Simulation summary

Q: What does WC give for MgP2 (space group Pna21)?
A: The electron band mass is 0.49 m₀.

Task: estimate the rev-vdW-DF2 result for a 2D sheet of SnHgSe2 (space group R3m) (1L nanosheet).
Answer: electron band mass 0.13 m₀

Q: What does DFT (PBEsol) give for GaSeTe (space group P1)?
A: The electron band mass is 0.15 m₀.

Q: What does DFT (PBEsol) give for LuBiO4 (space group I41/a)?
A: The electron band mass is 0.24 m₀.

Task: estimate the DFT (r2SCAN) result for BaCaMg2P2H2 (space group Imma).
Answer: electron band mass 0.49 m₀

Task: estimate the HSEsol result for a 2D sheet of H3OBr (space group R3m) (3L).
Answer: electron band mass 0.48 m₀

Q: What does r2SCAN+D3(BJ) give for ScNbO4 (space group C2/c)?
A: The electron band mass is 1.57 m₀.

Q: What does DFT (r2SCAN) give for Mg6STe4Se (space group C2) (remark: doubtful)?
A: The electron band mass is 0.26 m₀.

Q: What does HSE06+D3 give for a 2D sheet of 3R-Lu2CCl2 (1L nanosheet)?
A: The electron band mass is 0.34 m₀.

Q: What does PBEsol+D3(BJ) give for NaLiCaBr4 (space group Cm)?
A: The electron band mass is 0.79 m₀.

Task: estimate the DFT (r2SCAN) result for Ba4SiGe3N8 (space group P-4).
Answer: electron band mass 0.97 m₀

Q: What does DFT (PBEsol) give for Rb2CuAuI2Br4 (space group Fmmm)?
A: The electron band mass is 0.26 m₀.

Q: What does DFT (PBEsol) give for Y3As2PO12 (space group C222)?
A: The electron band mass is 0.77 m₀.

Q: What does r2SCAN+rVV10 give for ZrPt2Se5Te (space group Cm) (remark: doubtful)?
A: The electron band mass is 1.40 m₀.

Q: What does AK13 give for Y2In2SeS5 (space group Cm)?
A: The electron band mass is 0.38 m₀.

Q: What does DFT (r2SCAN) give for BaPb2Br3I3 (space group P-6)?
A: The electron band mass is 0.75 m₀.

Task: estimate the rVV10 result for a 2D sheet of SbSeCl (space group P21/m) (2L).
Answer: electron band mass 0.25 m₀

Q: What does DFT (r2SCAN) give for RbK2I3 (space group Immm)?
A: The electron band mass is 0.34 m₀.

Task: estimate the mBEEF result for Cs2GeBr3Cl2I (space group Cm).
Answer: electron band mass 0.54 m₀

Q: What does DFT (PBEsol) give for Pb4Ti2ZrSnO12 (space group Fmm2) (remark: doubtful: two programs disagree under PBEsol)?
A: The electron band mass is 0.32 m₀.

Q: What does hybrid DFT (HSE06) give for AlIn3O4 (space group Amm2)?
A: The electron band mass is 0.23 m₀.

Q: What does EV93 give for CdAl4SbAs2PSe (space group Pm) (remark: doubtful)?
A: The electron band mass is 0.40 m₀.

Task: estimate the DFT (r2SCAN) result for KYSiSe2S2 (space group P21) (remark: doubtful).
Answer: electron band mass 1.32 m₀

Q: What does DFT (LDA) give for Mg2AgAlS4 (space group I-42m)?
A: The electron band mass is 0.23 m₀.